First-principles data

Within rev-vdW-DF2, the reaction C2* → 2 C* on Al/Co-terminated CoAl(110) precovered with 14.3 Al per nm² (0.91 nm² cell) (remark: this method missed its lab check on clean surfaces' barriers; an adsorbed state may be short-lived; the barrier may be too high, as the path starts above the reactants' lowest state; the surface itself rearranges) is found to have an intrinsic activation energy of the surface step, from the adsorbed reactant of 1.00 eV.
One H2 molecule in a-In<sub>2</sub>O<sub>3</sub> (at one cell's lowest site, centred 2.63 Å from the nearest atom of the undisturbed glass, closest contact H to O 2.37 Å) was studied in r²SCAN on r²SCAN+rVV10 geometries (remark: not checked against measurements; a learned potential made the glass; for the intact gas, which may also react with the glass), where its solution energy E<sub>sol</sub> (gas-phase reference, negative = bound) equals 0.05 eV.
Within r²SCAN+rVV10, a substrate-free Hf<sub>0.5</sub>Zr<sub>0.5</sub>O<sub>2</sub> film 6 cation layers thick, cut parallel to the (101) plane of the tetragonal P42/nmc crystal (indexed on a 3.6 × 3.6 × 5.2 Å cell, Hf and Zr in alternate planes, bare, doped with 2 Lu for Hf and 1 O vacancy per 45 Å² cell, dopants in the second cation layer) (remark: not checked against measurements) is found to have an E<sub>sol</sub>(Lu), bixbyite Lu<sub>2</sub>O<sub>3</sub> consumed, monoclinic HfO<sub>2</sub> released of -0.583 eV per Lu and a change in the vacuum level difference across the slab relative to the undoped slab (surface closer to the dopants minus surface farther away) of -1.02 eV.
Within r²SCAN+rVV10//rev-vdW-DF2, the surface reaction SiH<sub>2</sub>Cl<sub>2</sub>* → SiH<sub>2</sub>Cl* + Cl* on silicon-terminated tetragonal WSi<sub>2</sub>(112) precovered with 4.0 N(CH<sub>3</sub>)<sub>2</sub>/nm² (1.24 nm² cell) (remark: not checked against measurements) is found to have an energy of reaction with all species adsorbed separately of -0.83 eV.
Within DFT (r2SCAN), a single absorbed water molecule (intact H₂O or 2 OH) in bulk amorphous In-Zn oxide, In:Zn = 5:1 (at a site beside a void where it rests at charge 0 as two hydroxyls, with O bonded to Zn at 2.00 Å, In at 2.27 Å, In at 2.28 Å, and O bonded to Zn at 2.10 Å, In at 2.20 Å, In at 2.22 Å) (remark: a learned potential made the glass; not checked against measurements, and a related check on crystals missed; one site in one model; includes a lasting rearrangement of the glass) is found to have an energy difference ΔE (two hydroxyls minus intact molecule) of -0.68 eV.
Within harmonic transition-state theory on RPBE//rev-vdW-DF2, the elementary step MoF<sub>6</sub>* → MoF<sub>5</sub>* + F* on CH<sub>3</sub>-covered Mo(110) with 3.6 preadsorbed CH<sub>3</sub> per nm² (1.12 nm² cell) (remark: any barrier to entering the layer is left out; the saddle is mainly another motion than the bond's breaking; may be too fast, as any rise to the separated fragments isn't counted; further bonds break past the saddle) is found to have a log10 of the reactive uptake coefficient at 300 °C, excluding site blocking by the layer of 0.0.
A Ga atom (neighbours O at 1.81, 1.84, 1.84 and 1.89 Å; nearest metal Zn at 2.87 Å; 3.58 Å from the defect) at interstitial H (charge +1; as a hydroxyl; nearest metals Zn at 2.4 Å, Ga at 2.4 Å, Ga at 2.6 Å, Zn at 2.6 Å and Ga at 2.8 Å) in amorphous gallium-zinc oxide (2:1 Ga:Zn) was studied in HSE06 ΔSCF on r²SCAN geometries (remark: not checked against measurements; a learned potential made the glass; includes a lasting rearrangement of the glass; without the cell's charged background, about 0.2 eV higher per unit of positive charge), where its Ga 2p core-level shift (CLS) from the mean Ga binding energy in the pristine film equals 0.12 eV.
Within r²SCAN+rVV10, the reaction O-H* + AlMe2(OiPr) → O-AlMe(OiPr)* + CH4 (first ligand exchange) on chlorinated α-Al<sub>2</sub>O<sub>3</sub>(0001) with 5.1 on-top Cl and 5.1 bridging OH per nm² (1.37 nm² cell) (remark: not checked against measurements) is found to have an adsorption energy before reaction (negative if bound) of -1.40 eV, an energy change on going from the separated reactants to the separated products of -2.35 eV, an energy of reaction from isolated reactants to isolated products, at the best site identified of -2.80 eV, a ΔE<sub>rxn</sub> from the separated reactants to the adsorbed products, prior to desorption of -2.45 eV and a desorption energy of the gaseous product of 0.10 eV.